Computed values

Q: What does MS-PBEl give for tetragonal AuInGeO4 [I-4, no. 82] (remark: doubtful: it includes the strain energy of another functional's geometry)?
A: The formation energy is -0.9 eV/atom.

Q: What does DFT-PBEsol give for tetragonal Ge2AsP [I4_1md, no. 109]?
A: The formation energy is 0.0 eV/atom.

Q: What does hybrid DFT (HSE06) give for tetragonal Ag2ZnGeTe4 [I-42m, no. 121]?
A: The formation energy is -0.3 eV/atom.

Task: estimate the DFT (LDA) result for tetragonal BeCdSn2P4 [I-4, no. 82] (remark: doubtful: it includes the strain energy of another functional's geometry).
Answer: formation energy -0.1 eV/atom

Q: What does hybrid DFT (HSE06) give for trigonal Ag2Sn3 [P-3m1, no. 164]?
A: The formation energy is 0.1 eV/atom.

Task: estimate the DFT (r2SCAN) result for monoclinic HfZrTi2Si2 [Cm, no. 8].
Answer: formation energy -0.7 eV/atom

Q: What does DFT (r2SCAN) give for tetragonal Ti3Pd2Zn [P4mm, no. 99]?
A: The formation energy is -0.5 eV/atom.

Task: estimate the DFT (r2SCAN) result for rhombohedral Ge3Si5 [R3m, no. 160].
Answer: formation energy 0.0 eV/atom

Task: estimate the DFT-PBEsol result for rhombohedral Pt2Cu3 [R-3m, no. 166].
Answer: formation energy -0.1 eV/atom

Q: What does DFT (r2SCAN) give for rhombohedral CdIn2GeO6 [R-3, no. 148]?
A: The formation energy is -1.7 eV/atom.

Q: What does DFT (LDA) give for Na3LiH4S4 [P1] (remark: doubtful: it includes the strain energy of another functional's geometry)?
A: The formation energy is -0.8 eV/atom.

Task: estimate the SevenNet-l3i5 (machine-learned potential) result for tetragonal LaPdHgGa2 [I-4m2, no. 119].
Answer: formation energy -0.6 eV/atom

Q: What does DFT (LDA) give for rhombohedral scandium(III) telluride (Sc2Te3) [R-3c, no. 167]?
A: The formation energy is -1.2 eV/atom.

Q: What does r2SCAN+D4 give for tetragonal Ga4P2AsSb [P-4m2, no. 115] (remark: doubtful: it includes the strain energy of another functional's geometry)?
A: The formation energy is -0.4 eV/atom.

Q: What does DFT (LDA) give for tetragonal BaRuAs [P4/nmm, no. 129]?
A: The formation energy is -0.7 eV/atom.

Task: estimate the r2SCAN+D3(BJ) result for LuH2Br [R-3m].
Answer: formation energy -1.3 eV/atom

Task: estimate the DFT (r2SCAN) result for monoclinic HgYOSe [C2, no. 5] (remark: doubtful).
Answer: formation energy -2.2 eV/atom

Q: What does DFT (LDA) give for MgZnS2 [Pna21]?
A: The formation energy is -1.2 eV/atom.

Q: What does hybrid DFT (HSE06) give for triclinic Pd2P4S5O7 [P1, no. 1]?
A: The formation energy is -1.2 eV/atom.

Q: What does DFT (LDA) give for trigonal Ba3Al2MoO9 [P-3m1, no. 164] (remark: doubtful: it includes the strain energy of another functional's geometry)?
A: The formation energy is -3.1 eV/atom.

Task: estimate the hybrid DFT (HSE06) result for TaWTi2C4 [P3m1] (remark: doubtful: it includes the strain energy of another functional's geometry).
Answer: formation energy -0.2 eV/atom

Task: estimate the DFT-PBEsol result for MgTiPt6 [P4/mmm].
Answer: formation energy -0.8 eV/atom

Task: estimate the OFR2 result for tetragonal V3Rh2Pt [P4/mmm, no. 123].
Answer: formation energy -0.4 eV/atom

Task: estimate the AM05 result for cubic MgHfRuRh [F-43m, no. 216].
Answer: formation energy -0.6 eV/atom

Q: What does DFT (r2SCAN) give for rhombohedral Ge7S3Se4 [R3m, no. 160] (remark: doubtful: it relaxed to a cell whose proportions differ from the given one's by over 8%)?
A: The formation energy is -0.2 eV/atom.

Task: estimate the DFT (LDA) result for CsNa2P [R3m] (remark: doubtful: it includes the strain energy of another functional's geometry).
Answer: formation energy -0.3 eV/atom

Task: estimate the vdW-DF result for rhombohedral Ga5Al3Sb8 [R3m, no. 160] (remark: doubtful: it includes the strain energy of another functional's geometry).
Answer: formation energy -0.2 eV/atom

Q: What does hybrid DFT (HSE06) give for orthorhombic MgScAlO4 [Imma, no. 74]?
A: The formation energy is -3.2 eV/atom.

Q: What does DFT (LDA) give for tetragonal MgSc2In [P4/mmm, no. 123] (remark: doubtful: it includes the strain energy of another functional's geometry)?
A: The formation energy is -0.3 eV/atom.

Task: estimate the hybrid DFT (HSE06) result for CsCl-type MoAl.
Answer: formation energy 0.2 eV/atom

Task: estimate the WC result for orthorhombic Ti2SiGe [Cmmm, no. 65] (remark: doubtful: it includes the strain energy of another functional's geometry).
Answer: formation energy -0.6 eV/atom

Task: estimate the MACE-MPA-0 (machine-learned potential) result for MgLaPdSi2 [I-4m2].
Answer: formation energy -0.8 eV/atom